TiCoSi (P-62m), substitutional Au on the Si site (next to 6 Co and 3 Ti), 16.7% Au substitution by AM05 (remark: doubtful: the average over energy may be far from the value at the Fermi level itself, and can even change the other way) → density of states within about 0.4 eV of the Fermi level 0.800 states/eV per atom
Ti3Ru4Al (Pmmm) by HSE12s → density of states within about 0.4 eV of the Fermi level 0.300 states/eV per atom
WC-type NbN, substitutional Mo on the Nb site, 25% Mo substitution by DFT-r2SCAN → density of states within about 0.4 eV of the Fermi level 0.263 states/eV per atom
normal spinel NiAl2O4, substitutional Ge on the Al site, substituted fraction x = 1/16 by DFT-r2SCAN (remark: doubtful: the cells may be in different spin or electronic states, so their differences needn't come from the stated change) → density of states within about 0.4 eV of the Fermi level 0.134 states/eV per atom, largest spin moment on one atom 1.631 μB
Ti6In2N (P-3m1) by HISS → density of states within about 0.4 eV of the Fermi level 0.701 states/eV per atom
antiperovskite Yb3SnO (Pm-3m), substitutional Sb on the Sn site, substituted fraction x = 1/8 by DFT-r2SCAN (remark: doubtful) → density of states within about 0.4 eV of the Fermi level 5.056 states/eV per atom
Pt8CuAg3Ga4 (Immm) by SG4 → density of states within about 0.4 eV of the Fermi level 0.274 states/eV per atom
CaPd6In6 (C2/m), neutral missing In atom (14-fold site), 26-atom supercell by rev-vdW-DF2 → density of states within about 0.4 eV of the Fermi level 0.464 states/eV per atom